Calculated properties

[DFT-r2SCAN] Nb2WTaC4 (Cm): mean distance d_avg of the 6 nearest atoms from the Ta site = 2.254 Å
[rVV10] SnHfTa2S8 (P2/m): mean distance d_avg of the 6 nearest atoms from the Ta site = 2.506 Å